the study of a defect (r2SCAN, against HSE06's band edges) gives a vanadium atom occupying a Si lattice site in 8H-silicon carbide a defect's formation energy in mid-gap, under the growth that favours it of 2.55 eV.

the study of a defect (r2SCAN+rVV10, against HSE06's band edges) predicts that P on Te's site in CdZn4Te4Se [Imm2] has a defect's formation energy in mid-gap, under the growth that favours it of 0.14 eV and a defect's formation energy in mid-gap on its cheapest site, under the growth that favours it of 0.14 eV.

the study of a defect (r2SCAN, against HSE06's band edges, with one trapped carrier's self-interaction removed) predicts that Zn$_{\mathrm{Ga}}$ in GaN (gallium(III) nitride) has a defect's formation energy in mid-gap, under the growth that favours it of 1.57 eV.

the study of a defect (r2SCAN, against HSE06's band edges, with one trapped carrier's self-interaction removed) gives Sc$_{\mathrm{Mg}}$ in post-perovskite magnesium metagermanate [Cmcm] a defect's formation energy in mid-gap, under the growth that favours it of -0.72 eV and a defect's formation energy in mid-gap on its cheapest site, under the growth that favours it of -0.72 eV.

the study of a defect (r2SCAN, against HSE06's band edges) predicts that Ag$_{\mathrm{i}}$ in β-tantalum oxynitride has a defect's formation energy in mid-gap, under the growth that favours it of 4.97 eV and a mid-gap cost of interstitial Ag from its element of 4.97 eV.

the study of a defect (r2SCAN, against HSE06's band edges) gives N$_{\mathrm{O}}$ in Ti$_2$Ga$_2$O$_7$ [P2$_1$/c] a defect's formation energy in mid-gap, under the growth that favours it of 2.67 eV.

the study of a defect (r2SCAN, against HSE06's band edges) predicts that Al$_{\mathrm{i}}$ in Lu$_2$Ba$_3$O$_6$ [I4/mmm] has a defect's formation energy in mid-gap, under the growth that favours it of -1.44 eV and an interstitial's formation energy in mid-gap, from its element of -2.64 eV.

the study of a defect (r2SCAN, against HSE06's band edges, with one trapped carrier's self-interaction removed) gives Sb$_{\mathrm{Te}}$ in Te$_2$O$_5$ (ditellurium pentoxide) [P2$_1$] a defect's formation energy in mid-gap, under the growth that favours it of 0.66 eV.

the study of a defect (r2SCAN+rVV10, against HSE06's band edges) gives Bi$_{\mathrm{Te}}$ in Zn$_3$HgTe$_4$ [Pmn2$_1$] a defect's formation energy in mid-gap, under the growth that favours it of 1.44 eV and a defect's formation energy in mid-gap on its cheapest site, under the growth that favours it of 1.44 eV.

the study of a defect (r2SCAN, against HSE06's band edges, with one trapped carrier's self-interaction removed) predicts that Rb$_{\mathrm{Ca}}$ in CaZnOS (calcium zinc oxysulfide) [P6$_3$mc] has a defect's formation energy in mid-gap, under the growth that favours it of 1.44 eV.

the study of a defect (r2SCAN+rVV10, against HSE06's band edges) predicts that interstitial Al in CuHg2InSe4 [Cm] has a defect's formation energy in mid-gap, under the growth that favours it of 1.26 eV and an interstitial's formation energy in mid-gap, from its element of -0.57 eV.

the study of a defect (r2SCAN, against HSE06's band edges) predicts that N$_{\mathrm{i}}$ in Mo$_4$Lu$_2$O$_{15}$ [P2$_1$/c] has a defect's formation energy in mid-gap, under the growth that favours it of 4.22 eV and an interstitial's formation energy in mid-gap, from its element of 3.19 eV.

the study of a defect (r2SCAN+rVV10, against HSE06's band edges, with one trapped carrier's self-interaction removed) predicts that P$_{\mathrm{Te}}$ in InMg$_2$AgTe$_4$ [I-42m] has a defect's formation energy in mid-gap, under the growth that favours it of 0.93 eV.

the study of a defect (r2SCAN, against HSE06's band edges) gives interstitial H in InAlN2 [Pna21] a defect's formation energy in mid-gap, under the growth that favours it of 0.83 eV.

the study of a defect (r2SCAN, against HSE06's band edges) predicts that F$_{\mathrm{i}}$ in Sn$_2$GeSi [I-42d] has a defect's formation energy in mid-gap, under the growth that favours it of 1.60 eV and an interstitial's formation energy in mid-gap, from its element of -2.63 eV.

the study of a defect (r2SCAN, against HSE06's band edges) predicts that Ni$_{\mathrm{Cu}}$ in Cu$_3$PSe$_2$S$_2$ [Pmn2$_1$] has a defect's formation energy in mid-gap, under the growth that favours it of 0.72 eV.

the study of a defect (r2SCAN, against HSE06's band edges) predicts that Mg$_{\mathrm{i}}$ in monoclinic lanthanum tantalate has a defect's formation energy in mid-gap, under the growth that favours it of -1.06 eV and an interstitial's formation energy in mid-gap, from its element of -2.35 eV.

the study of a defect (r2SCAN, against HSE06's band edges) gives Rh on Ge's site in Be2GeSiN4 [I-4] a defect's formation energy in mid-gap, under the growth that favours it of 5.78 eV.

the study of a defect (r2SCAN+rVV10, against HSE06's band edges) predicts that Al$_{\mathrm{Ge}}$ in Ge$_4$Se$_9$ [Pca2$_1$] has a defect's formation energy in mid-gap, under the growth that favours it of 0.13 eV.

the study of a defect (r2SCAN, against HSE06's band edges, with one trapped carrier's self-interaction removed) predicts that Ga$_{\mathrm{Sn}}$ in SnGe$_3$O$_8$ [Immm] has a defect's formation energy in mid-gap, under the growth that favours it of 0.42 eV.

the study of a defect (r2SCAN+rVV10, against HSE06's band edges, with one trapped carrier's self-interaction removed) gives Ag$_{\mathrm{Zn}}$ in ZnMgSe$_2$ [Pmn2$_1$] a defect's formation energy in mid-gap, under the growth that favours it of 0.36 eV and a defect's formation energy in mid-gap on its cheapest site, under the growth that favours it of 0.36 eV.

the study of a defect (r2SCAN, against HSE06's band edges, with one trapped carrier's self-interaction removed) gives B$_{\mathrm{C}}$ in Hf(CN$_2$)$_2$ (hafnium carbodiimide) [Pbcn] a defect's formation energy in mid-gap, under the growth that favours it of 2.19 eV.

the study of a defect (r2SCAN+rVV10, against HSE06's band edges, with one trapped carrier's self-interaction removed) gives interstitial O in MgTe [F-43m] a defect's formation energy in mid-gap, under the growth that favours it of 1.82 eV and an interstitial's formation energy in mid-gap, from its element of -2.27 eV.

the study of a defect (r2SCAN+rVV10, against HSE06's band edges) gives Ru$_{\mathrm{In}}$ in InAsS$_4$ [I-4] a defect's formation energy in mid-gap, under the growth that favours it of 2.41 eV.

the study of a defect (r2SCAN, against HSE06's band edges) gives Cu$_{\mathrm{i}}$ in rhombohedral lanthanum aluminum oxide a defect's formation energy in mid-gap, under the growth that favours it of 5.49 eV and a mid-gap cost of interstitial Cu from its element of 5.49 eV.

the study of a defect (r2SCAN, against HSE06's band edges, with one trapped carrier's self-interaction removed) predicts that Sn$_{\mathrm{Ta}}$ in TaLi$_5$O$_5$ [C2/m] has a defect's formation energy in mid-gap, under the growth that favours it of -0.10 eV.

the study of a defect (r2SCAN, against HSE06's band edges) gives interstitial Cu in Y2Si2O7 [P21/m] a defect's formation energy in mid-gap, under the growth that favours it of 1.75 eV and an interstitial's formation energy in mid-gap, from its element of 1.75 eV.

the study of a defect (r2SCAN+rVV10, against HSE06's band edges) predicts that P on S's site in Sc2CS [P63/mmc] has a defect's formation energy in mid-gap, under the growth that favours it of 0.87 eV.

the study of a defect (r2SCAN, against HSE06's band edges, with one trapped carrier's self-interaction removed) predicts that In$_{\mathrm{Si}}$ in Zn$_2$SiO$_4$ (zinc silicate) [Pbca] has a defect's formation energy in mid-gap, under the growth that favours it of 2.84 eV.

the study of a defect (r2SCAN, against HSE06's band edges, with one trapped carrier's self-interaction removed) gives Ga$_{\mathrm{Ti}}$ in ilmenite magnesium metatitanate a defect's formation energy in mid-gap, under the growth that favours it of 0.68 eV.

the study of a defect (r2SCAN+rVV10, against HSE06's band edges) predicts that Hf$_{\mathrm{Sr}}$ in In$_2$SrTe$_2$Se$_2$ [Cccm] has a defect's formation energy in mid-gap, under the growth that favours it of 2.96 eV.

the study of a defect (r2SCAN, against HSE06's band edges) predicts that Co$_{\mathrm{i}}$ in α-beryllia has a defect's formation energy in mid-gap, under the growth that favours it of 8.76 eV and an interstitial's formation energy in mid-gap, from its element of 8.76 eV.